{"compound": "zinc-blende InAs", "space_group": "F-43m", "system": "Ni on In's site, neutral, 3 unpaired electrons, 1e20 defects/cm³", "method": "r2SCAN + T-matrix and Boltzmann transport", "remark": "this method missed its lab check; leaves out scattering by the defect's spin or reorientation; the change in the bonds probably reaches beyond the atoms calculated; the host's gap nearly or wholly closes in this functional", "κ_lat at room temperature with the defects modeled as pure mass disorder [W/(m K)]": 21.2, "lattice thermal conductivity κL at room temperature including only the force-constant perturbation of the defect [W/(m K)]": 18.4}
{"compound": "diffusion of the pair of substitutional Si and a vacancy on Al sites along the Σ5 (310)[001] symmetric tilt grain boundary in L12 Al3Sc", "method": "RPBE", "remark": "not checked against measurements", "migration activation energy Ea,m parallel to [001] [eV]": 1.37, "migration activation energy Ea,m parallel to [13̄0] [eV]": 1.93, "lowest-direction migration energy relative to bulk [eV]": 0.38, "migration barrier in the easiest direction minus the bulk's, plus the segregation energy [eV]": -1.00}
{"compound": "a shorted capacitor of wurtzite AlN (0001) between Ti-ended TiN(111) electrodes", "system": "8 cation planes thick, rock-salt TiN strained to fit the film, abrupt single-domain model, with 1 N added for each outermost cation at its top interface, polarized toward the top interface, planes counted from the interface that the polarization points away from", "method": "r2SCAN+rVV10", "remark": "not checked against measurements", "electronic density of states D(EF) in cation layer 1 [per eV per cation]": 0.011, "electronic density of states D(EF) in cation layer 2 [per eV per cation]": 0.00066, "electronic density of states D(EF) in cation layer 3 [per eV per cation]": 8.7e-05, "electronic density of states D(EF) in cation layer 4 [per eV per cation]": 7.8e-06, "electronic density of states D(EF) in cation layer 5 [per eV per cation]": 5.2e-06, "electronic density of states D(EF) in cation layer 6 [per eV per cation]": 3.2e-05}
{"compound": "reaction Co(acac)2* → Co(CH3C(O)CHC(CH2)O)(acac)* + H* on Co/Si-terminated CoSi(100) precovered with 3.8 I per nm²", "system": "1.56 nm² cell, acac: acetylacetonate", "method": "optB88-vdW//rev-vdW-DF2", "remark": "the same calculation in rev-vdW-DF2 missed its lab check on clean surfaces' barriers; the barrier may be too high, as the path starts above the reactants' lowest state; the search may have missed a lower arrangement of the layer", "ETS relative to the gas-phase reactant [eV]": -0.87, "ΔΔE_TS (covered − clean, each vs. gas phase) [eV]": 1.44}
{"compound": "V_N–2H complex near the Al₂O₃/GaN(0001) interface", "system": "Al₂O₃/GaN interface 2, nitrogen-polar (0001̄) orientation of the GaN, 0.9 Å into the GaN", "method": "HISS", "remark": "one site in one model; one charge is only metastable; the passivant doesn't stay bonded at the defect; the defect moves or rebonds away from this site; includes a wider rearrangement of the stack; an unsure charge correction; the same calculation in HSE06 missed its lab check", "energy of the +4/+3 transition level relative to the valence-band edge of GaN [eV]": -0.62}
{"compound": "indium zinc oxide (amorphous, 1 In per 2 Zn)", "system": "O atom (bonded to 4 Zn; 3.05 Å from the defect) at an O vacancy (charge 0; the missing O was bonded to 2 In and 2 Zn; nearest metals In at 1.8 Å, Zn at 1.8 Å, Zn at 2.5 Å, In at 2.7 Å and Zn at 3.1 Å)", "method": "LAK on r2SCAN geometries", "remark": "such values missed their lab check; a learned potential made the glass", "¹⁷O C_Q [MHz]": -3.66}
{"compound": "reaction ZrF₄* + SiCl₃* → ZrF₃* + SiCl₃F* on Si-terminated ZrSi₂(021) (axes c < a < b)", "method": "rev-vdW-DF2", "remark": "this method puts whole depositions too far uphill", "ΔEr (each adsorbed species calculated separately) [eV]": 0.84}
{"compound": "amorphous InGaZnO4 with 6.9 OH per nm²", "system": "O atom (in C4H11O3Si; bonded to C and Si; accepting an H bond from O) of the adsorbed product of the step O-Si(OEt)3* + H2O → O-Si(OH)(OEt)2* + EtOH (earlier: Si(OEt)4 binds at O-H and loses OEt as EtOH), coverage 0.86 per nm²", "method": "HSE06 ΔSCF on r2SCAN+rVV10 geometries", "remark": "its lab check passed, but had no case like this; one small patch, and a learned potential made the glass; the surface is metastable, as it has a lower form; the product may have lower forms", "O 1s BE (vs. E_vac of the adsorbate-free surface, one-point calibration to experiment) [eV]": 536.75, "oxygen 1s core-electron binding energy shift (ΔCEBE) from the same level in the substrate [eV]": 2.21}
{"compound": "ZnO (zinc oxide)", "space_group": "P6₃mc, No. 186", "system": "wurtzite phase, under uniaxial tensile stress in the [101̄1] direction", "method": "DFT (r2SCAN)", "remark": "this method missed its lab check", "tensile σ_ideal (first true-stress peak) [GPa]": 22.6, "ideal strength normalized by Young's modulus": 0.205}
{"compound": "α-Al₂O₃", "system": "vacancy–zinc defect pair (VO–ZnAl), energetically preferred configuration in each charge state", "method": "DFT (r2SCAN)", "remark": "the supercell may bias an open shell's anisotropy; not checked against measurements", "formation energy sensitivity to equibiaxial tensile strain in the (001) plane for the defect with charge 0, ∂E_form/∂ε [meV/%]": -84, "lowest slope of formation energy vs. tensile strain among defect orientations, uniaxial stress along [100], charge 0 [meV/%]": -63, "dE_f/dε for uniaxial stress ∥ [100] (ε > 0 in tension, q = 0, max. over orientations) [meV/%]": 10}
{"compound": "Ta2N", "space_group": "P-31m", "system": "V on Ta's site, rich limits set by the pure elements or spontaneous vacancies, ignoring other compounds", "method": "optB86b-vdW on r2SCAN geometries", "remark": "not checked against measurements", "solution energy of V under Ta-rich conditions, relative to bulk V [eV]": 0.21, "solution energy of V under N-rich conditions, relative to bulk V [eV]": -1.34}
{"compound": "HfZrO₄ (hafnium zirconium oxide)", "space_group": "Pc, No. 7", "system": "hydrogen–lanthanum defect pair (Hᵢ–La_{Hf}), spin-1/2 center of approximate C1 symmetry in the -1 charge state, polar o-phase, Hf and Zr ordered on alternate (001) planes", "method": "r2SCAN on HSE06 geometries", "remark": "this charge is never the stable one", "total net spin on hydrogen atoms [electrons]": 0.23, "total net spin on hafnium atoms [electrons]": 0.06, "total net spin on lanthanum atoms [electrons]": 0.04, "total net spin on oxygen atoms [electrons]": 0.27, "total net spin on zirconium atoms [electrons]": 0.39}
{"compound": "As substituting for Si at the coincidence interface of Si-terminated NiSi2(111) with Si-terminated 3C-SiC(111)", "system": "one solute atom per 1.13 nm², matched at 9:13 surface cells, rotated by 13.9°, SiC strained by 2.9% and 2.9%", "method": "DFT (PBEsol)", "remark": "not checked against measurements; an idealized interface, with no sites tried inside the SiC", "minimum segregation energy over all sites, relative to a substitutional site in bulk NiSi₂ (negative if bound) [eV]": -0.54}
{"compound": "VSi₂ (vanadium silicide)", "space_group": "P6₂22, No. 180", "system": "fluorine trapped by the silicon vacancy, F adjacent to 2 V and 4 Si", "method": "DFT (r2SCAN)", "smallest ħω of the three localized F modes in a rigid host lattice [meV]": 30, "F LVM energy (middle of 3 modes, fixed host) [meV]": 36, "highest vibrational mode energy ħω of F (host atoms fixed) [meV]": 39}
{"compound": "Co(0001) surface carrying 1.6 adsorbed chlorine atoms per nm², with no termination before adsorption", "system": "reaction HCl(g) → Cl(surface) + 1/2 H2(g), 0.63 nm² supercell", "method": "RPBE//r2SCAN+rVV10", "remark": "r2SCAN+rVV10 missed its lab check", "mean energy of reaction for building up this coverage from zero [eV]": -0.99}
{"compound": "CoCp(CO)2 adsorbed on bare GaAs(110)", "system": "undissociated, 0.74 molecules/nm²", "method": "HSE06-D3//r2SCAN+rVV10", "remark": "the same calculation in r2SCAN+rVV10 missed its lab check", "adsorption energy (negative if bound) [eV]": -0.84}